formula  symmetry  case  method  softest optical mode frequency at q = 0 (negative if unstable) [cm^-1]
Ti3CN2  Immm  -  GFN1-xTB (tight binding)  177.2
α-gallium  -  -4.5% biaxial strain in the (001) plane  DFT-PBEsol  78.08
CdZnO2  P-4m2  +2.4% biaxial strain in the (001) plane  DFT-PBEsol  99.96
3R-copper indium oxide  -  +1.6% biaxial strain in the (11-20) plane, other dimensions held  PBEsol+D3  115.5